First-principles data

At the r²SCAN+U level, NbMo₂O₈ (space group Cm, #8) shows a net magnetic moment μ of 0.00 μ_B/atom.
At the r²SCAN+rVV10 level, LuYI₃Cl₃ (space group C2, #5) shows a ρ of 3.26 g cm⁻³, a formation energy with respect to competing phases of 62 meV/atom and a cohesive energy of 4.21 eV/atom.
According to r²SCAN+rVV10, AgScP₂Se₆ (space group P3̄1c, #163) has a negative of the reaction energy for O₂ uptake of 6.82 eV per molecule and a first-step gravimetric O₂ capacity of 9.3 %.
According to r²SCAN+rVV10, PbSnSe₂ (space group Pmc2₁, #26) has a cell volume per atom of 27.9 Å3/atom.
According to DFT (r2SCAN), LiScGe (space group P-62m) has a bulk modulus B of 70 GPa.
According to DFT-PBE, Mn₃CrS₃Cl₃ (space group C2/m, #12) has a cell volume per atom of 21.3 Å3/atom.
According to r²SCAN+rVV10, Tl5Te3 (space group I4/mcm) has a net magnetic moment μ of 0.00 μ_B/atom.
According to DFT (r2SCAN), RuBr2Cl6 (space group P-1) has a heat of formation of -0.44 eV/atom.
At the DFT (r2SCAN) level, K₂W₃Mo₃Se₆ (space group P6̄, #174) shows a net magnetic moment μ of 0.00 μ_B/atom.
At the DFT-PBE level, K₄EuMgTe₄ (space group I222, #23) shows a net magnetic moment μ of 0.70 μ_B/atom.
At the DFT (r2SCAN) level, Li2Cr3RuO8 (space group R3m) shows a heat of formation of -2.12 eV/atom.
At the DFT (r2SCAN) level, alpha-LiBi shows a cell volume per atom of 23.9 Å3/atom.